First-principles data

Compound, Case, Method, Remark, Result
gaseous SiH3(NCO), name: (isocyanato)silane, r²SCAN-D4//ωB97X-D3(BJ), not checked against measurements, vertical ionization energy 10.73 eV; IE_ad 10.53 eV
gaseous Cu(CO)3, name: tricarbonylcopper, PBE0-D3(BJ)//ωB97X-D3(BJ), not checked against measurements, vertical ionization energy 6.43 eV; IE_ad 6.31 eV; vertical electron affinity 0.84 eV; electron affinity E(optimized neutral) − E(optimized anion) 0.98 eV; VDE (anion) 1.05 eV
gaseous Si(tBu)Cl2, name: (tert-butyl)dichlorosilicon, ωB97M-V//ωB97X-D3(BJ), not checked against measurements, vertical ionization energy 7.96 eV; IE_ad 6.91 eV; vertical electron affinity 1.43 eV; VDE (anion) 2.97 eV
gaseous GaMe(OH), name: hydroxo(methyl)gallium, B2GP-PLYP-D3(BJ)//ωB97X-D3(BJ), not checked against measurements, vertical ionization energy 7.70 eV; IE_ad 6.68 eV; vertical electron affinity 0.95 eV; electron affinity E(optimized neutral) − E(optimized anion) 1.30 eV; VDE (anion) 1.54 eV
gaseous AlClI, name: chloroiodoaluminium, CCSD(T)//ωB97X-D3(BJ), not checked against measurements, vertical ionization energy 8.27 eV; vertical electron affinity 1.94 eV; electron affinity E(optimized neutral) − E(optimized anion) 2.53 eV; VDE (anion) 2.97 eV
gaseous FeOCl2, name: dichlorooxoiron, ωB97M-V//ωB97X-D3(BJ), not checked against measurements; spin-contaminated, vertical ionization energy 11.00 eV; VDE (anion) 4.55 eV
gaseous AsMe2(iPr), name: isopropyldimethylarsine, PBE0-D3(BJ)//ωB97X-D3(BJ), -, vertical ionization energy 8.28 eV; IE_ad 7.63 eV
gaseous GaMe2(OCH2CF3), "name: dimethyl(2,2,2-trifluoroethoxo)gallium", ωB97M-V//ωB97X-D3(BJ), not checked against measurements, vertical ionization energy 10.10 eV; IE_ad 9.08 eV; electron affinity E(optimized neutral) − E(optimized anion) 0.30 eV; VDE (anion) 1.39 eV
gaseous SnMe3, name: trimethyltin, CCSD(T)//ωB97X-D3(BJ), not checked against measurements, vertical ionization energy 7.23 eV; IE_ad 6.36 eV; vertical electron affinity 0.97 eV; electron affinity E(optimized neutral) − E(optimized anion) 1.63 eV; VDE (anion) 2.03 eV
gaseous PtI4, name: platinum tetraiodide, PBE0-D3(BJ)//ωB97X-D3(BJ), "not checked against measurements; includes a large, rough spin-orbit shift; an electronic state is unsure", vertical ionization energy 8.33 eV
gaseous Ta(vinyl)Cl4, name: tetrachloro(vinyl)tantalum, B2GP-PLYP-D3(BJ)//ωB97X-D3(BJ), not checked against measurements, vertical ionization energy 10.40 eV; adiabatic ionisation potential (AIP) for forming the rearranged cation 8.92 eV; vertical electron affinity 1.88 eV; electron affinity E(optimized neutral) − E(optimized anion) 2.16 eV; VDE (anion) 2.39 eV
gaseous FeO2, name: iron dioxide, CCSD(T)//ωB97X-D3(BJ), a ground state's spin is unsure, vertical ionization energy 10.75 eV
gaseous Sb(OMe)2, name: dimethoxoantimony, B2GP-PLYP-D3(BJ)//ωB97X-D3(BJ), not checked against measurements, vertical ionization energy 7.53 eV; IE_ad 6.90 eV; vertical electron affinity 0.86 eV; electron affinity E(optimized neutral) − E(optimized anion) 1.12 eV; VDE (anion) 1.24 eV
gaseous BF2Cl, name: chlorodifluoroborane, r²SCAN-D4//ωB97X-D3(BJ), this method's mean absolute error is over its lab check's limit, vertical ionization energy 12.65 eV
gaseous SbHBr, name: bromohydridoantimony, r²SCAN-D4//ωB97X-D3(BJ), not checked against measurements, vertical ionization energy 8.44 eV; IE_ad 8.41 eV; vertical electron affinity 1.45 eV; electron affinity E(optimized neutral) − E(optimized anion) 1.60 eV; VDE (anion) 1.63 eV
gaseous GeMe3(NC4H8), name: trimethyl(pyrrolidino)germane, r²SCAN-D4//ωB97X-D3(BJ), not checked against measurements, vertical ionization energy 7.48 eV; IE_ad 6.72 eV
gaseous CH2FCF2, "name: 1,1,2-trifluoroethyl radical", r²SCAN-D4//ωB97X-D3(BJ), not checked against measurements, vertical ionization energy 9.77 eV; vertical electron affinity 0.08 eV; AEA (anion consists of loosely bound fragments) 2.01 eV; VDE (anion optimizes to a loose complex of fragments) 4.06 eV
gaseous InMe(AsH3), name: (arsine)(methyl)indium, CCSD(T)//ωB97X-D3(BJ), not checked against measurements, vertical ionization energy 7.24 eV; IE_ad 6.98 eV; vertical electron affinity 0.09 eV
gaseous IrFCl, name: chlorofluoroiridium, PBE0-D3(BJ)//ωB97X-D3(BJ), not checked against measurements, vertical ionization energy 10.07 eV; IE_ad 10.02 eV; vertical electron affinity 2.65 eV; electron affinity E(optimized neutral) − E(optimized anion) 2.73 eV; VDE (anion) 2.86 eV
gaseous Pt(CO)2(NCMe), name: (acetonitrile)dicarbonylplatinum, r²SCAN-D4//ωB97X-D3(BJ), not checked against measurements, vertical ionization energy 8.19 eV; IE_ad 7.35 eV; AEA (anion consists of loosely bound fragments) 1.14 eV; VDE (anion optimizes to a loose complex of fragments) 1.66 eV
gaseous RhBr(CO), name: bromo(carbonyl)rhodium, PBE0-D3(BJ)//ωB97X-D3(BJ), not checked against measurements, vertical ionization energy 9.18 eV; IE_ad 8.98 eV; vertical electron affinity 2.56 eV; electron affinity E(optimized neutral) − E(optimized anion) 2.75 eV; VDE (anion) 2.89 eV
gaseous BH2(SiMe3), name: (trimethylsilyl)borane, B2GP-PLYP-D3(BJ)//ωB97X-D3(BJ), not checked against measurements, vertical ionization energy 9.65 eV; adiabatic ionisation potential (AIP) for forming the rearranged cation 8.29 eV; vertical electron affinity 0.31 eV; electron affinity E(optimized neutral) − E(optimized anion) 0.58 eV; VDE (anion) 0.73 eV
gaseous BH2(AsH3), name: (arsine)dihydridoboron, PBE0-D3(BJ)//ωB97X-D3(BJ), not checked against measurements; the neutral has a lower form, vertical ionization energy 6.84 eV; IE_ad 6.66 eV; adiabatic electron affinity (rearranged anion) 3.35 eV
gaseous Ta(NMe2)2, name: bis(dimethylamido)tantalum, ωB97M-V//ωB97X-D3(BJ), not checked against measurements, vertical ionization energy 5.95 eV; electron affinity E(optimized neutral) − E(optimized anion) 0.10 eV; VDE (anion) 0.31 eV